Calculated properties

According to r²SCAN, BaSrZn2Sn2 in P-3m1 has a density of states N(E) averaged over approximately E_F ± 0.2 eV of 0.197 states/eV per atom.

At the HSE06 level, Mn2In in Cmcm (remark: not the ground state; doubtful: it relaxed to a cell whose proportions differ from the given one's by over 8%) shows a density of states N(E) averaged over approximately E_F ± 0.2 eV of 0.331 states/eV per atom, a DOS spin polarization near E_F of -32.24 % and a largest local spin magnetic moment μ_spin of 4.349 μB.

According to PBEsol, CuSnBi in No. 166 (remark: doubtful) has a density of states N(E) averaged over approximately E_F ± 0.2 eV of 0.375 states/eV per atom.

At the r²SCAN level, CuPtO3 in No. 148 shows a density of states N(E) averaged over approximately E_F ± 0.2 eV of 0.798 states/eV per atom.

According to GFN1-xTB (tight binding), PbGe7 in No. 115 has a density of states N(E) averaged over approximately E_F ± 0.2 eV of 0.066 states/eV per atom, a G_Hill of 26.17 GPa, a Young's modulus (Voigt–Reuss–Hill average) of 69.16 GPa, a C11 of 101.5 GPa, a C12 of 39.82 GPa and a C13 of 51.08 GPa.

At the rSCAN level, Mn2Au3 in I4/mmm shows a density of states N(E) averaged over approximately E_F ± 0.2 eV of 0.360 states/eV per atom, a DOS spin polarization near E_F of -20.95 % and a largest local spin magnetic moment μ_spin of 4.143 μB.

At the PBEsol level, Sr2Pt6Si in C2/m (+3% uniaxial strain along [100]) shows a density of states N(E) averaged over approximately E_F ± 0.2 eV of 0.334 states/eV per atom, a strain energy per atom of 7.801 meV per atom and an applied uniaxial stress (σ > 0 for tension) of 4.529 GPa.

At the LDA level, BaNi2Ga5 in No. 71 shows a density of states N(E) averaged over approximately E_F ± 0.2 eV of 0.337 states/eV per atom.

At the PBEsol level, TaRuCo2 in I4/mmm shows a density of states N(E) averaged over approximately E_F ± 0.2 eV of 0.837 states/eV per atom and an avg. Fermi velocity v_F of 2.960 10⁵ m/s.

At the PBEsol level, Mo3Pt3Co2 in No. 25 (under +4.5% shear between [001] and [100]) shows a density of states N(E) averaged over approximately E_F ± 0.2 eV of 0.993 states/eV per atom, a DOS spin polarization near E_F of -20.29 %, a largest local spin magnetic moment μ_spin of 1.399 μB, a strain energy per atom of 9.959 meV per atom and a shear stress σ_s of 5.064 GPa.

At the HSE06 level, PbSn2HgTe4 in No. 65 shows a density of states N(E) averaged over approximately E_F ± 0.2 eV of 0.118 states/eV per atom.

According to LDA, NbPt3 in I4/mmm (+2.4% biaxial strain in the (001) plane) (remark: doubtful: the average over energy may be far from the value at the Fermi level itself, and can even change the other way) has a density of states N(E) averaged over approximately E_F ± 0.2 eV of 0.498 states/eV per atom.